Calculated properties

PtPdGeSi (P2_1/m, #11), Bi_Ge center, 1 in 8 / DFT (PBE) / density of states within about 0.4 eV of the Fermi level: 0.313 states/eV per atom
intermetallic RuNi (R-3m, #166), Pt_Ni center, under -0.8% of biaxial strain in the (0001) plane ({111} on the underlying cubic axes), 6.25% Pt / DFT-LDA / density of states within about 0.4 eV of the Fermi level: 1.327 states/eV per atom
bcc Fe (Im-3m) / revPBE / density of states within about 0.4 eV of the Fermi level: 0.903 states/eV per atom / spin polarisation near the Fermi level: 37.41 % / largest spin moment on one atom: 2.169 μB [expt.: ordered moment 2.18 μB (for Fe, net of 3d and 4s parts, neutron diffraction)]
ordered Hf0.5Ti0.5Se2 (P-3m1, #164), V_Ti (q = 0) center, 24-atom cell / DFT (PBE) / density of states within about 0.4 eV of the Fermi level: 0.396 states/eV per atom
HfZr2N3 (P-3m1), O substituting for N (site 4 of 4), 1 in 18 / DFT (PBE) / density of states within about 0.4 eV of the Fermi level: 0.277 states/eV per atom
ordered Ta0.25Nb0.75S2, freestanding sheet / r2SCAN meta-GGA / density of states within about 0.4 eV of the Fermi level: 0.586 states/eV per atom / highest zone-centre vibration of the computed cell: 393.9 cm⁻¹
tantalum molybdenum nitride TaMoN (P4/nmm, #129), P_N center, 1 in 8 / RPBE / density of states within about 0.4 eV of the Fermi level: 0.280 states/eV per atom
VSe2 (P-3m1), Cl substituting for Se, under +1.5% of biaxial strain in the (0001) plane, 1 in 16 / PBE+D3(BJ) / density of states within about 0.4 eV of the Fermi level: 0.608 states/eV per atom / spin polarisation near the Fermi level: -11.67 % / largest spin moment on one atom: 0.878 μB